{"formula": "RbFeMo2O8", "sg": "P-3m1", "xc": "r2SCAN+D3", "remark": "D3 may have made this false; the highest polar mode's", "TO phonon at Γ [cm⁻¹]": 964}
{"formula": "gallium antimonide-I", "measured": "zone-centre TO phonon 228 cm⁻¹ (table mostly at 300 K)", "xc": "PBEsol, harmonic, on the crystal relaxed again in that", "TO phonon at Γ [cm⁻¹]": 220}
{"formula": "B1 calcium oxide", "measured": "zone-centre TO phonon 286 cm⁻¹ (cubic, infrared reflectance)", "xc": "HSEsol", "TO phonon at Γ [cm⁻¹]": 291}
{"formula": "spinel zinc ferrite", "xc": "HSE", "remark": "the highest polar mode's", "TO phonon at Γ [cm⁻¹]": 527}